DFT results

Q: What does HSE06 give for the β-Ga$_2$O$_3$ twin boundary with twin plane ($\bar{2}$03) (remark: not checked against measurements; may depend on the cell's size)?
A: The work of separation is 1.38 J/m².

Task: estimate the r2SCAN + a Boltzmann size-effect model result for AuCd-type MoPt (monocrystalline, zero surface specularity, mean over crystallographic orientations) (remark: not checked against measurements; its bulk resistivity comes from a calculation that missed its lab check).
Answer: thin-film resistivity at 295 K (5 nm thick) 34.2 μΩ cm, thin-film resistivity at 295 K (10 nm thick) 27.4 μΩ cm, thin-film resistivity at 295 K (20 nm thick) 23.9 μΩ cm and thin-film resistivity at 295 K (50 nm thick) 22.0 μΩ cm

Q: What does RPBE give for 6R-CaSi2 (R-3m) (remark: not checked against measurements)?
A: The electron-phonon coupling constant λ is 0.210, the transport electron-phonon coupling constant λ_tr (along a) is 0.227, the transport electron-phonon coupling constant λ_tr (along c) is 0.141 and the logarithmic average phonon energy ω_log is 21.7 meV.

Task: estimate the r²SCAN result for an O atom (bonded to 1 Ga and 2 Zn; 3.71 Å from the defect) at an O vacancy (charge 0; the missing O was bonded to 1 In, 1 Ga and 1 Zn; nearest metals In at 1.5 Å, Zn at 1.7 Å, Ga at 2.7 Å, Zn at 2.9 Å and Zn at 3.5 Å) in InGaZnO$_4$ in a low-density amorphous state at 4.75 g/cm³ (remark: such values missed their lab check; a learned potential made the glass; includes a lasting rearrangement of the glass).
Answer: quadrupole coupling C_Q of ¹⁷O 4.85 MHz and field-gradient asymmetry η 0.73

Q: What does rev-vdW-DF2 give for an ordered monolayer of the aminosilane C16H21NSi (O-H* + R-SiMe2(NMe2) → O-SiMe2R* + HNMe2, R = biphenyl-4-yl) on hydroxylated α-quartz SiO$_2$(0001) (9.7 geminal silanols/nm²) (2-molecule cell, 2.44 molecules/nm²) (remark: this kind of calculation missed its lab check; such changes were mostly too negative; includes a rearrangement of the surface)?
A: The change in work function on coating (the step in the vacuum level, with no band bending) is -0.47 eV.

Q: What does a collision-limit estimate on r2SCAN-D4//PBE0-D3(BJ) give for the gas-phase reaction Zn(nPr)2 → Zn(nPr) + nPr (remark: not checked against measurements)?
A: The log10 of an upper bound on the high-pressure rate constant in s⁻¹ (200 °C) is -8.0, the log10 of an upper bound on the high-pressure rate constant in s⁻¹ (300 °C) is -3.0 and the log10 of an upper bound on the high-pressure rate constant in s⁻¹ (400 °C) is 0.5.

Task: estimate the ωB97X-D3(BJ) result for gaseous ZnCl(OH) (name: chloro(hydroxo)zinc).
Answer: harmonic wavenumber (mode 1 of 6 in ascending order) 135 cm-1, harmonic wavenumber (mode 2 of 6 in ascending order) 142 cm-1, harmonic wavenumber (mode 3 of 6 in ascending order) 419 cm-1, harmonic wavenumber (mode 4 of 6 in ascending order) 704 cm-1, harmonic wavenumber (mode 5 of 6 in ascending order) 767 cm-1 and harmonic wavenumber (mode 6 of 6 in ascending order) 3918 cm-1

Q: What does ωB97M-V/SMD//B3LYP-D4 with no outer waters and a literature proton hydration energy give for the aqueous half-reaction [Fe(CN)(H2O)5]²⁺ + e⁻ ⇌ [Fe(CN)(H2O)5]⁺ (ligand, in any protonation state: cyanide) (remark: this method missed its lab check; the method's mean absolute error on like measurements is 0.49 V)?
A: The standard reduction potential vs SHE is 1.78 V.

Q: What does LC-ωPBE-D3(BJ)/SMD//B3LYP-D4 give for Si–Si bond rupture in aqueous medium with F⁻ as the etching species (silicon represented by the cluster SiH(SiH$_3$)$_2$–SiH$_3$) (3 additional explicit water molecules, 1 M etchant, direct pathway without adduct formation) (remark: this method missed its lab check; the change with temperature is unreliable)?
A: The log10 of the Eyring rate per bond in s⁻¹ (80 °C, 1 mol/L of etchant) is -8.9.

Q: What does LAK on r2SCAN geometries give for an O atom (bonded to 1 In, 2 Ga and 1 Zn; 3.57 Å from the defect) at an O vacancy holding one H (charge -1; as H on metal; the missing O was bonded to 2 In and 2 Ga; nearest metals Ga at 2.0 Å, In at 2.1 Å, In at 2.2 Å, Ga at 2.2 Å and In at 3.5 Å) in a-In–Ga–Zn–O with cation ratio In:Ga:Zn = 3:2:1 (remark: such values missed their lab check; a learned potential made the glass; metals trap two of the electrons, and in HSE06 such forms are almost never as stable as charge +1)?
A: The quadrupole coupling C_Q of ¹⁷O is 4.43 MHz.

Q: What does PBE0-D3(BJ)//ωB97X-D3(BJ) give for the gas-phase dissociative ionization e⁻ + MoO2Cl(NMe2) → MoOCl(NMe2)⁺ + O + 2 e⁻ (remark: not checked against measurements)?
A: The thermochemical threshold energy at 0 K is 13.73 eV.

Q: What does LDA give for Al/Ta co-substituted rutile TiO$_2$ (1 Al and 1 Ta per 8 f.u., each replacing one Ti) (coherent (101) epitaxy on RuO$_2$, most stable of the configurations tested, P1, ideal rutile setting, single-domain state at 0 K, strain held fixed) (remark: the same calculation in r2SCAN+rVV10 missed its lab check; for one orientation of the dopants; undoped rutile TiO2 comes out much too soft)?
A: The lowest principal static permittivity is 69.6, the middle principal static permittivity is 83.4 and the highest principal static permittivity is 142.